{"compound": "KLiS2O7", "space_group": "P-1", "method": "HSE", "calculated band gap [eV]": 7.76}
{"compound": "PtCuAl4", "space_group": "P4/mmm", "method": "r²SCAN", "calculated band gap [eV]": 0.00}
{"compound": "Cu2Te2O5Cl2", "space_group": "P-4", "method": "r²SCAN+U", "calculated band gap [eV]": 2.01}
{"compound": "BaAgSn2S4", "space_group": "Cmcm", "method": "HSE", "calculated band gap [eV]": 0.00}
{"compound": "PdCrBr6", "space_group": "C2/m", "method": "r²SCAN+U+rVV10", "calculated band gap [eV]": 0.41}
{"compound": "Au3Se5", "space_group": "P1", "method": "r²SCAN+rVV10", "calculated band gap [eV]": 0.00}
{"compound": "Ca2AgGa6", "space_group": "C2/m", "method": "r²SCAN", "calculated band gap [eV]": 0.00}
{"compound": "PtAl2Br4Cl4", "space_group": "C2/m", "method": "r²SCAN+rVV10", "calculated band gap [eV]": 2.14}
{"compound": "BiP5O14", "space_group": "Pnma", "method": "HSE", "calculated band gap [eV]": 7.02}
{"compound": "CaInPuCl6", "space_group": "P-31c", "method": "HSE", "calculated band gap [eV]": 3.19}
{"compound": "Rb2AgRhBr6", "space_group": "P-3m1", "method": "r²SCAN+rVV10", "calculated band gap [eV]": 1.20}
{"compound": "Mg2HgS3", "space_group": "Fdd2", "method": "HSE", "calculated band gap [eV]": 2.75}
{"compound": "Sr2MgIr3Sn4", "space_group": "P-4m2", "method": "r²SCAN", "calculated band gap [eV]": 0.00}
{"compound": "Na2Ag2ThS4", "space_group": "C2/m", "method": "HSE", "calculated band gap [eV]": 2.57}
{"compound": "MnSbSe2I", "space_group": "C2/m", "method": "HSE", "calculated band gap [eV]": 1.81}
{"compound": "Tl2MgGeCl6", "space_group": "R-3", "method": "HSE", "calculated band gap [eV]": 4.18}
{"compound": "KNaWS4", "space_group": "P21/m", "method": "HSE", "calculated band gap [eV]": 2.56}
{"compound": "KIn2Sn2Br7", "space_group": "Imm2", "method": "HSE", "calculated band gap [eV]": 2.02}
{"compound": "CaMgMnO4F", "space_group": "C2/c", "method": "HSE", "calculated band gap [eV]": 3.50}
{"compound": "Nb5Rh4Zn", "space_group": "P4/mmm", "method": "r²SCAN", "calculated band gap [eV]": 0.00}
{"compound": "Ba4GaO", "space_group": "P2_1/m", "method": "r²SCAN", "calculated band gap [eV]": 0.00}
{"compound": "Zn3TeSe2", "space_group": "Cc", "method": "HSE", "calculated band gap [eV]": 2.28}
{"compound": "CaScAlSiO6", "space_group": "C2", "method": "HSE", "calculated band gap [eV]": 6.71}
{"compound": "Cs2Ni3S4", "space_group": "Fmmm", "method": "r²SCAN", "calculated band gap [eV]": 1.15}